Calculated properties

| formula | symmetry | system | functional | electronic band gap used (HSE06 hybrid functional, spin-orbit effects included) [eV] |
|---|---|---|---|---|
| SiTe₂ | No. 14 | temperature: 900, bands: hse06, carriers: electrons, doping: 19 | r2SCAN's bands fitted to HSE06's (with spin-orbit coupling) | 1.45 |
| rock-salt InN | No. 225 | - | r2SCAN's bands fitted to HSE06's (with spin-orbit coupling) | 0.96 |
| InGaN2 | I-42d | temperature: 300, bands: hse06, carriers: holes, doping: 19 | r2SCAN's bands fitted to HSE06's (with spin-orbit coupling) | 1.54 |
| KNaAl₂Sb₈ | No. 6 | - | r2SCAN's bands fitted to HSE06's (with spin-orbit coupling) | 0.41 |
| Cu2ZnO4 | I41/amd | - | r2SCAN's bands fitted to HSE06's (with spin-orbit coupling) | 2.23 |
| Ag₂ZnO₂ | No. 14 | - | r2SCAN's bands fitted to HSE06's (with spin-orbit coupling) | 1.48 |
| Ag2GaBO4 | I-4 | - | r2SCAN's bands fitted to HSE06's (with spin-orbit coupling) | 2.03 |
| CsAlSb₄ | No. 62 | temperature: 600, bands: hse06, carriers: electrons, doping: 19 | r2SCAN's bands fitted to HSE06's (with spin-orbit coupling) | 0.82 |
| Ag2CdGeS4 | P-42m | temperature: 900, bands: hse06, carriers: holes, doping: 19 | r2SCAN's bands fitted to HSE06's (with spin-orbit coupling) | 1.43 |
| ScTeS | No. 2 | temperature: 600, bands: hse06, carriers: holes, doping: 19 | r2SCAN's bands fitted to HSE06's (with spin-orbit coupling) | 1.04 |
| NbCoGe | F-43m | temperature: 300, bands: hse06, carriers: holes, doping: 19 | r2SCAN's bands fitted to HSE06's (with spin-orbit coupling) | 1.62 |
| Au₃TaTe₄ | No. 215 | temperature: 900, bands: hse06, carriers: electrons, doping: 19 | r2SCAN's bands fitted to HSE06's (with spin-orbit coupling) | 1.65 |
| NaPb₂LaSe₄ | No. 74 | temperature: 600, bands: hse06, carriers: holes, doping: 19 | r2SCAN's bands fitted to HSE06's (with spin-orbit coupling) | 1.09 |
| Cu₂MoO₄ | No. 15 | temperature: 900, bands: hse06, carriers: electrons, doping: 19 | r2SCAN's bands fitted to HSE06's (with spin-orbit coupling) | 2.36 |
| Cs2Zn3Se4 | Ibam | temperature: 900, bands: hse06, carriers: electrons, doping: 19 | r2SCAN's bands fitted to HSE06's (with spin-orbit coupling) | 3.14 |
| Li₃Zr₄Ni₄In₃Pb | No. 160 | temperature: 300, bands: hse06, carriers: electrons, doping: 19 | r2SCAN's bands fitted to HSE06's (with spin-orbit coupling) | 0.68 |
| ZrIBr | No. 160 | temperature: 900, bands: hse06, carriers: holes, doping: 19 | r2SCAN's bands fitted to HSE06's (with spin-orbit coupling) | 1.00 |
| ordered Mg₀.₈Cd₀.₂Sb₂ | No. 80 | temperature: 600, bands: hse06, carriers: holes, doping: 19 | r2SCAN's bands fitted to HSE06's (with spin-orbit coupling) | 1.31 |
| Ag₂AuSn₅P₆ | No. 8 | - | r2SCAN's bands fitted to HSE06's (with spin-orbit coupling) | 0.91 |
| PaCoPb | No. 216 | temperature: 900, bands: hse06, carriers: holes, doping: 19 | r2SCAN's bands fitted to HSE06's (with spin-orbit coupling) | 0.60 |
| Zn₂Mo₃O₈ | No. 186 | - | r2SCAN's bands fitted to HSE06's (with spin-orbit coupling) | 2.90 |
| Cd4AsP3 | P21 | temperature: 600, bands: hse06, carriers: holes, doping: 19 | r2SCAN's bands fitted to HSE06's (with spin-orbit coupling) | 0.99 |
| stannite Ag₂ZnGeS₄ | - | temperature: 900, bands: hse06, carriers: holes, doping: 19 | r2SCAN's bands fitted to HSE06's (with spin-orbit coupling) | 1.71 |
| Ag₂BeGeO₄ | No. 82 | - | r2SCAN's bands fitted to HSE06's (with spin-orbit coupling) | 2.16 |